## aluminate sodalite Al6Ca4O12Te
a fit to the RPA's screening (on r²SCAN's bands) results
range-separation parameter: 1.26 Å⁻¹

## Sb2TeBr (space group R-3m)
a fit to the RPA's screening (on r²SCAN's bands) results
range-separation parameter: 1.14 Å⁻¹

## Ga3K (space group I-4m2, no. 119)
a fit to the RPA's screening (on r²SCAN's bands) results
range-separation parameter: 1.13 Å⁻¹

## HfH2Te (space group R-3m, no. 166)
a fit to the RPA's screening (on r²SCAN's bands) results
range-separation parameter: 1.30 Å⁻¹

## Na3TeF (space group Pm-3m, no. 221)
a fit to the RPA's screening (on r²SCAN's bands) results
range-separation parameter: 1.12 Å⁻¹

## Al3Ba3N5 (space group P-1, no. 2)
a fit to the RPA's screening (on r²SCAN's bands) results
range-separation parameter: 1.32 Å⁻¹

## Zn2TeSe (space group P-4m2)
a fit to the RPA's screening (on r²SCAN's bands) results
range-separation parameter: 1.20 Å⁻¹

## Sr4Cu2O7 (space group P21/c)
a fit to the RPA's screening (on r²SCAN's bands) results
range-separation parameter: 1.33 Å⁻¹

## sphalerite (ZnS)
a fit to the RPA's screening (on r²SCAN's bands) results
range-separation parameter: 1.29 Å⁻¹

## pyrochlore Hf2Y2O7 (space group Fd-3m, no. 227)
a fit to the RPA's screening (on r²SCAN's bands) results
range-separation parameter: 1.44 Å⁻¹

## Bi2TeS2 (space group R3m, no. 160)
a fit to the RPA's screening (on r²SCAN's bands) results
range-separation parameter: 1.19 Å⁻¹

## AlCdSbS (space group R3m, no. 160)
a fit to the RPA's screening (on r²SCAN's bands) results
range-separation parameter: 1.16 Å⁻¹

## Ra5Ta4O15 (space group P-3m1)
a fit to the RPA's screening (on r²SCAN's bands) results
range-separation parameter: 1.42 Å⁻¹

## Ga7Te10 (space group R32, no. 155)
a fit to the RPA's screening (on r²SCAN's bands) results
range-separation parameter: 1.15 Å⁻¹

## cubic BAs (space group F-43m, no. 216)
a fit to the RPA's screening (on r²SCAN's bands) results
range-separation parameter: 1.36 Å⁻¹

## NaLi3(NH2)4 (space group I-4)
a fit to the RPA's screening (on r²SCAN's bands) results
range-separation parameter: 1.27 Å⁻¹

## In2GeTe6 (space group C2/c, no. 15)
a fit to the RPA's screening (on r²SCAN's bands) results
range-separation parameter: 1.09 Å⁻¹

## Ba2OTe (space group P4/nmm, no. 129)
a fit to the RPA's screening (on r²SCAN's bands) results
range-separation parameter: 1.19 Å⁻¹

## AlSb (space group F-43m)
a fit to the RPA's screening (on r²SCAN's bands) results
range-separation parameter: 1.12 Å⁻¹

## Zn2HgSe3 (space group Cc, no. 9)
a fit to the RPA's screening (on r²SCAN's bands) results
range-separation parameter: 1.20 Å⁻¹

## Bi4Se3S3 (space group Pmc2_1, no. 26)
a fit to the RPA's screening (on r²SCAN's bands) results
range-separation parameter: 1.21 Å⁻¹

## In3ScS6 (space group I4_1/amd, no. 141)
a fit to the RPA's screening (on r²SCAN's bands) results
range-separation parameter: 1.24 Å⁻¹

## Ag2HgSiSe4 (space group I-42m)
a fit to the RPA's screening (on r²SCAN's bands) results
range-separation parameter: 1.19 Å⁻¹

## RbSbTeO6 (space group Imma, no. 74)
a fit to the RPA's screening (on r²SCAN's bands) results
range-separation parameter: 1.36 Å⁻¹

## CaZn2Se3 (space group Cc)
a fit to the RPA's screening (on r²SCAN's bands) results
range-separation parameter: 1.18 Å⁻¹

## AgAl5Se8 (space group P-42m)
a fit to the RPA's screening (on r²SCAN's bands) results
range-separation parameter: 1.19 Å⁻¹

## Ge2TeSe2 (space group Cc, no. 9)
a fit to the RPA's screening (on r²SCAN's bands) results
range-separation parameter: 1.07 Å⁻¹

## Y6Sr2BaO12 (space group P-6, no. 174)
a fit to the RPA's screening (on r²SCAN's bands) results
range-separation parameter: 1.41 Å⁻¹

## La3InTe6 (space group P-1)
a fit to the RPA's screening (on r²SCAN's bands) results
range-separation parameter: 1.19 Å⁻¹

## Al3AgAs2Se2 (space group P-4m2, no. 115)
a fit to the RPA's screening (on r²SCAN's bands) results
range-separation parameter: 1.19 Å⁻¹

## AlCdSbTe (space group Pca2_1, no. 29)
a fit to the RPA's screening (on r²SCAN's bands) results
range-separation parameter: 1.12 Å⁻¹

## chalcopyrite ZnGeAs2
a fit to the RPA's screening (on r²SCAN's bands) results
range-separation parameter: 1.20 Å⁻¹